Simulation summary

DFT-PBEsol gives the In$_{2}$PSb(11$\bar{2}$0) surface (P3m1) (film 8.7 angstroms in thickness) an ionization potential of 4.98 eV.
RPBE predicts that the GaAl$_{2}$SbAs$_{2}$(100) surface (I$\bar{4}$m2) (film 6.3 angstroms in thickness) has an ionization potential of 4.68 eV.
r²SCAN+D3(BJ) gives an ultrathin sheet of GeAsSe an ionization potential of 5.93 eV.
DFT-PBE gives the barium diselenide(010) surface (C2/c) (film 9.6 angstroms in thickness) an ionization potential of 4.11 eV.
DFT (r2SCAN) gives the CsCd$_{4}$As$_{3}$(11$\bar{2}$0) surface (R$\bar{3}$m) (film 9.0 angstroms in thickness) an ionization potential of 4.08 eV.
HSE06@PBE gives Ge4SSeTe2(0 1 0) surface (Cm, no. 8) (10.0 Å thick layer) an ionization potential of 4.91 eV.
HSE06@PBE predicts that the InGaN$_{2}$(010) surface (Cm) (film 6.7 angstroms in thickness) has an ionization potential of 6.20 eV.
DFT (r2SCAN) gives the Nb$_{4}$As$_{3}$P(010) surface (Cm) (film 3.4 angstroms in thickness) an ionization potential of 4.89 eV.
HSE06@PBE gives an ultrathin sheet of WSSe (R3m) (layer count 3) (remark: doubtful) an ionization potential of 3.94 eV.
DFT-PBEsol predicts that the gallium phosphate(100) surface (I$\bar{4}$) (film 9.9 angstroms in thickness) has an ionization potential of 8.52 eV.
DFT (LDA) gives the (11-20) surface of SiSn (P63mc) (8.5 Å film, hydrogen-capped) an ionization potential of 4.89 eV.
r²SCAN+D3(BJ) gives an ultrathin sheet of ZrSn$_{2}$S$_{3}$Se$_{3}$ (Cm) (layer count 2) (remark: doubtful) an ionization potential of 6.13 eV.
DFT (r2SCAN) predicts that the tetragonal cesium hydrogen difluoride(100) surface (film 9.2 angstroms in thickness) has an ionization potential of 7.87 eV.
DFT-PBEsol predicts that carbon replacing nitrogen ($\mathrm{C_{N}}$) in a sheet of boron nitride (site fraction 1/16) has an ionization potential of 5.56 eV.
DFT-PBE predicts that the carbon(111) surface (Fd$\bar{3}$m) (film thickness: 22.7 Å, termination: H) has an ionization potential of 3.41 eV.
vdW-DF-C09 gives the InBPAs(11$\bar{2}$0) surface (P3m1) (film 3.7 angstroms in thickness) an ionization potential of 5.37 eV.
LAK predicts that the Ge$_{3}$Si(11$\bar{2}$0) surface (P3m1) (film thickness: 11.9 Å, termination: H) has an ionization potential of 4.62 eV.
HSE06@PBE gives the (11-20) surface of CdZnSe2 (R3m) (8.4 Å film) an ionization potential of 6.36 eV.
vdW-DF-cx predicts that the magnesium phosphide(11$\bar{2}$0) surface (P$\bar{3}$m1) (film 12.4 angstroms in thickness) has an ionization potential of 4.16 eV.
DFT-PBEsol gives the GeSn$_{2}$N$_{4}$(010) surface (P2$_{1}$/m) (film 8.3 angstroms in thickness) an ionization potential of 5.73 eV.
HSE06@PBE predicts that the SrSnS$_{2}$(010) surface (P2$_{1}$/c) (film 17.5 angstroms in thickness) has an ionization potential of 4.21 eV.
HSE06@PBE predicts that the Na$_{2}$Zn$_{2}$S$_{3}$(010) surface (P2$_{1}$/c) (film 10.6 angstroms in thickness) has an ionization potential of 5.78 eV.
DFT-PBEsol gives the (010) surface of In2GaAs3 (Cc) (19.0 Å film) an ionization potential of 4.86 eV.
HSEsol gives the GeSiN$_{2}$O(010) surface (Cm) (film 6.0 angstroms in thickness) an ionization potential of 7.56 eV.